Compound & Space group & Case & Functional & Remark & Result \\
\hline
Si(100)-(2×1), with one H on each dimer atom & - & band of the symmetric C-H stretch of CH3 bonded to C (one mode per cell) at the reacting site after the step Si-H* + Hf(NEtMe)4 → Si-NEtMe* + HfH(NEtMe)3, 1.2 nm² cell & r2SCAN+rVV10 & the product may have lower forms & harmonic wavenumber 3018 cm-1; anharmonic wavenumber (Morse estimate) 2890 cm-1; harmonic wavenumber with D in place of H 2169 cm-1 \\
α-cristobalite SiO$_{2}$(101) surface with 4.9 single silanol groups per nm² & - & band of the O-H stretch of weakly hydrogen-bonded OH bonded to Si (one mode per cell) at the reacting site before the step O-H* + SiH3(NiPr2) → O-SiH3* + HNiPr2, 1.6 nm² cell & r2SCAN+rVV10 & such values missed their lab check in r2SCAN+rVV10 & harmonic wavenumber 3697 cm-1; harmonic wavenumber with D in place of H 2693 cm-1 \\
4H-SiC & - & interstitial O adjacent to interstitial H, 4H polytype, charge -1, Cs symmetry, local vibrational mode: the highest of 4, mainly a stretch of Si-H & r2SCAN & the structure may be metastable in r2SCAN & harmonic wavenumber 2139 cm-1; harmonic wavenumber (D in place of the defect's H) 1532 cm-1 \\
hydroxylated (001)-oriented monoclinic HfO$_{2}$ surface with 7.6 × 10¹⁴ bridging OH/cm² & - & band of the bend of OH bonded to three Hf (mixed with the bend of OH bonded to two Hf; antisymmetric Hf-O stretch of O bonded to three Hf; the lower in wavenumber of 2 such; one mode per cell) at the reacting site after the step O-H* + HfCl4 → O-HfCl3* + HCl, 1.1 nm² cell & r2SCAN+rVV10 & such values missed their lab check in r2SCAN+rVV10; the product may have lower forms; less sure, as it couples to atoms that were held & harmonic wavenumber 569 cm-1 \\
wurtzite GaN & P6$_{3}$mc & N-site O, charge +1, C3v symmetry, local vibrational mode: the highest of 2, 2-fold degenerate, in a phonon gap & RPBE at r2SCAN's lattice & its lab check passed, but had no case like this & harmonic wavenumber 430 cm-1 \\
H:Si$_{0.5}$Ge$_{0.5}$(100)-2×1 with both atoms of every dimer singly H-terminated & - & band of the antisymmetric C-H stretch of CH3 bonded to N (the lower in wavenumber of 2 such; 9 modes per cell) at the reacting site after the step Si-H* + Hf(NMe2)4 → Si-Hf(NMe2)3* + HNMe2, 1.2 nm² cell & r2SCAN+rVV10 & one random arrangement of the alloy; the product may have lower forms & harmonic wavenumber (intensity-weighted mean) 2989 cm-1; anharmonic wavenumber (Morse estimate) 2856 cm-1; harmonic wavenumber with D in place of H 2214 cm-1 \\
Ge(100)-(2×1), with one H on each dimer atom & - & band of the bend of GeH bonded to three Ge (6 modes per cell) at the reacting site before the step Ge-H* + MoO2Cl2 → Ge-MoO2Cl* + HCl, 1.3 nm² cell & PBEsol & - & harmonic wavenumber (intensity-weighted mean) 526 cm-1 \\
hydroxylated α-Al$_{2}$O$_{3}$(0001) with a bridging OH density of 15.3 nm⁻² & - & band of the bend of OH bonded to two Al (mixed with the Mo-O stretch of O bonded to Al and Mo; the 2nd highest in wavenumber of 5 such; one mode per cell) at the reacting site after the step O-H* + MoCl5 → O-MoCl4* + HCl, 1.4 nm² cell & r2SCAN+rVV10 & such values missed their lab check in r2SCAN+rVV10; the product may have lower forms & harmonic wavenumber 928 cm-1 \\
ordered Hf$_{0.5}$Zr$_{0.5}$O$_{2}$ & Pc & O-site C adjacent to O-site C, polar orthorhombic phase, Hf and Zr in alternate (001) planes, charge -2, at a 4-fold site of O and a 3-fold site of O, C1 symmetry, local vibrational mode: the highest of 2, mainly a stretch of C-C & r2SCAN & its lab check passed, but had no case like this & harmonic wavenumber 1001 cm-1; harmonic wavenumber (¹³C in place of ¹²C at both of the defect's C) 962 cm-1 \\
β-Si3N4(0001) with 6.0 NH2 and 6.0 NH per nm² & - & band of the N-H stretch of weakly hydrogen-bonded NH bonded to two Si (one mode per cell) at the reacting site before the step N-MoF5* + N2H4 → N-MoF4(NHNH2)* + HF (earlier: MoF6 binds at N-H and loses F as HF; one surface proton had also moved), 1.5 nm² cell & r2SCAN+rVV10 & such values missed their lab check in r2SCAN+rVV10 & harmonic wavenumber 3358 cm-1; harmonic wavenumber with D in place of H 2454 cm-1 \\